DFT results

FeAlGe (P4/nmm, no. 129)
functional: PBEsol
volume per atom: 14 Å³/atom